{"formula": "IrPtSn4", "sg": "P4/mmm", "case": "biaxial ε∥ = +0.8%, (001) plane", "xc": "GGA-PBEsol", "remark": "without LO-TO splitting", "ω_max(Γ) [cm⁻¹]": 190}
{"formula": "Sn3S5Se", "sg": "P31m", "case": "biaxial ε∥ = -1.5%, (0001) plane", "xc": "PET-OMAD-S+D3(BJ) (machine-learned potential)", "remark": "without LO-TO splitting", "ω_max(Γ) [cm⁻¹]": 337}
{"formula": "Al7P3As4", "sg": "R3m", "xc": "GGA-PBEsol", "remark": "without LO-TO splitting", "ω_max(Γ) [cm⁻¹]": 451}
{"formula": "Hf4SiC2As", "sg": "P-6m2", "xc": "GGA-PBEsol", "remark": "without LO-TO splitting", "ω_max(Γ) [cm⁻¹]": 573}
{"formula": "CuGePS", "sg": "R3m", "xc": "HSEsol", "remark": "without LO-TO splitting", "ω_max(Γ) [cm⁻¹]": 434}
{"formula": "NbMo", "sg": "Cmmm", "xc": "GGA-PBEsol", "remark": "without LO-TO splitting", "ω_max(Γ) [cm⁻¹]": 252}
{"formula": "β1-Cu3Al", "sg": "Fm-3m", "case": "[111] axis strained uniaxially by +0.75%", "xc": "PET-OMat-S (machine-learned potential)", "remark": "without LO-TO splitting", "ω_max(Γ) [cm⁻¹]": 286}
{"formula": "K4NiSb2S8", "sg": "P-1", "xc": "GGA-PBEsol", "remark": "without LO-TO splitting", "ω_max(Γ) [cm⁻¹]": 389}
{"formula": "La3Y2LuSb3As3", "sg": "Cm", "xc": "r2SCAN meta-GGA", "remark": "without LO-TO splitting", "ω_max(Γ) [cm⁻¹]": 174}
{"formula": "Fe2RuCd3", "sg": "P4/mmm", "xc": "r2SCAN meta-GGA", "remark": "without LO-TO splitting", "ω_max(Γ) [cm⁻¹]": 198}
{"formula": "HfMoV4", "sg": "F-43m", "xc": "PET-OMat-S (machine-learned potential)", "remark": "without LO-TO splitting", "ω_max(Γ) [cm⁻¹]": 338}
{"formula": "NiMoF6", "sg": "R-3", "xc": "DFT-LDA", "remark": "doubtful: it relaxed to a cell whose proportions differ from the given one's by over 8%; without LO-TO splitting", "ω_max(Γ) [cm⁻¹]": 597}